Computed values

As measured, CrHgO4 (P21/c) has a density of 6.14 g/cm³. According to r²SCAN, CrHgO4 [No. 14] has a density of 6.06 g/cm³, a decomposition energy (negative if stable) of -24 meV atom⁻¹ and a cohesive energy of 3.85 eV/atom.